Calculated properties

At the evGW0@r²SCAN level, SnSbO2I (I4mm) shows a calculated bandgap energy of 2.10 eV. According to GGA-PBEsol, IrPdCuAl (F-43m) has a Θ_D (elastic) of 360.0 K. According to GGA-PBEsol, ordered Si0.5Ge0.5N (Pmn21) has a bulk modulus B of 135 GPa. At the PET-MAD-S 1.6 (machine-learned potential) level, Ge3Si4 (R-3m) shows an E_f of 0.01 eV atom⁻¹. At the GGA-PBEsol level, LaPtGe3 (I4mm) (+3% uniaxial strain along [001]) (remark: without LO-TO splitting) shows a maximum zone-center phonon frequency (no LO-TO splitting) of 234 cm-1. According to MACE-MPA-0 (machine-learned potential), HfNbNiSi3 (Amm2) has a frequency of the lowest Γ-point optical mode (negative values denote imaginary frequencies) of 103.9 cm-1. At the PET-OMat-S (machine-learned potential) level, stannite-type Cu2CdSnTe4 shows an E_f of -0.23 eV atom⁻¹. At the MS1 level, Ti2TaS5Se (P3m1) shows an electronic DOS in a window of about ±0.2 eV centered on the Fermi energy of 0.309 states/eV per atom. At the HSE level, Ca2BiSb2 (Immm) (+2.4% biaxial strain in the (100) plane) shows a calculated bandgap energy of 0.00 eV. At the GGA-PBEsol level, Y3ZrO (Pm-3m) shows a bulk modulus B of 81 GPa. At the WC level, Ti6IrSb (Pm-3) (remark: doubtful: it includes the strain energy of another functional's geometry) shows a Ti3Ir–Ti3Sb mixing energy (Pm-3n endmembers as reference) of 4.626 meV per atom. According to MACE-MPA-0 (machine-learned potential), CsKAsH (P3m1) (remark: without LO-TO splitting) has a maximum zone-center phonon frequency (no LO-TO splitting) of 1906 cm-1. At the HSE level, Ga3BP4 (Amm2) shows a calculated bandgap energy of 1.56 eV. At the GGA-PBEsol level, MoSnO4 (P213) (-1.5% biaxial strain in the (001) plane) shows a strain energy E_s of 1.181 meV per atom and a mean biaxial stress (tension positive) of -0.841 GPa. According to r²SCAN+rVV10, IrPtAg2Cu6 (Pm) has an electronic DOS in a window of about ±0.4 eV centered on the Fermi energy of 0.398 states/eV per atom. According to LDA, Cs2AuAs (Cmcm) (+0.75% biaxial strain in the (001) plane) (remark: doubtful: it relaxed to a cell whose proportions differ from the given one's by over 8%) has a strain energy E_s of 0.654 meV per atom and a mean biaxial stress (tension positive) of 0.426 GPa. According to HSE06+D3(BJ), Cu2Ga2S3Te (P3m1) has a calculated bandgap energy of 0.00 eV. At the LDA level, SrCaAuSb (F-43m) shows a frequency of the lowest Γ-point optical mode (negative values denote imaginary frequencies) of 47.67 cm-1. According to SevenNet-l3i5 (machine-learned potential), TiV4W (F-43m) (+1% biaxial strain in the (001) plane) has a frequency of the lowest Γ-point optical mode (negative values denote imaginary frequencies) of 100.8 cm-1. At the GGA-PBEsol level, Rh2Al2Sn (P-3m1) (on the lattice of Rh2In2Sn) shows an electronic DOS in a window of about ±0.2 eV centered on the Fermi energy of 0.480 states/eV per atom. According to r²SCAN, BaSn2F6 (Immm) has a calculated min. direct gap of 4.112 eV. According to GGA-PBEsol, BaSc2Zn2 (Cmmm) has an average volume per atom of 25.7 Å³ per atom. According to sX-LDA, NbAu2 (P6/mmm) has an electronic DOS in a window of about ±0.2 eV centered on the Fermi energy of 0.226 states/eV per atom and an avg. Fermi velocity v_F of 8.115 10⁵ m/s. According to HSE, WPtNi2 (I-4m2) has a calculated bandgap energy of 0.00 eV. According to GGA-PBEsol, ordered GaAs0.4Sb0.6 (R-3m) (on the lattice of In5As2Sb3) (remark: without LO-TO splitting) has a maximum zone-center phonon frequency (no LO-TO splitting) of 117 cm-1. At the MACE-MPA-0 (machine-learned potential) level, CaAgPO4 (I-4) shows an average volume per atom of 17.3 Å³ per atom. At the PET-OMat-S (machine-learned potential) level, PbCdSn2S4 (C2/m) shows an E_f of -0.47 eV atom⁻¹. At the r²SCAN level, PbSi3 (C2/m) (on the lattice of GeSi3) (remark: without LO-TO splitting) shows a maximum zone-center phonon frequency (no LO-TO splitting) of 606 cm-1. At the HSE level, PdIn2 (I4/mcm) (-0.8% biaxial strain in the (100) plane) shows a calculated bandgap energy of 0.00 eV. At the r²SCAN0 level, ordered Ba1.5Sr0.5TeBr2 (Pm) (remark: doubtful: it includes the strain energy of another functional's geometry) shows a Sr2TeBr2–Ba2TeBr2 mixing energy (R-3m endmembers as reference) of 4.072 meV per atom. At the GGA-PBEsol level, BeTe (F-43m) (+1.5% shear strain between [110] and [001]) shows a frequency of the lowest Γ-point optical mode (negative values denote imaginary frequencies) of 468.3 cm-1. According to rMS-RPBEl, ordered Si0.5Ge0.5O2 (Pnc2) has an average volume per atom of 8.6 Å³ per atom.